DFT results

* MoSi2, step edge parallel to [1-10] between (110) terraces, C11b structure, unreconstructed, one layer high, from the vicinal (3 3 -2) surface with terraces 11.7 Å wide, second lowest-energy edge termination in PBEsol at midway chemical potentials, whose least coordinated atom is Si with 5 neighbours, stoichiometric: LDA on rescaled PBEsol geometries (remark: the same calculation in r2SCAN+rVV10 missed its lab check) E_step per period along the step 774 meV, step line energy 172.1 meV/Å